DFT results

According to Boltzmann transport at a constant relaxation time (r2SCAN's bands fitted to HSE06's, with spin-orbit coupling), BiLa2O2 (space group Cmcm) (temperature: 300, bands: hse06, doping: 20) has a p-type power factor maximised over carrier concentration at 300 K for a 10 fs scattering time of 45.7 μW/(cm K²), a p-type PF_max (best axis, 300 K, τ = 10 fs) of 74.5 μW/(cm K²) and a peak σS² along the most favourable axis relative to σS² along the least favourable axis at equal p-type doping (300 K) of 1000.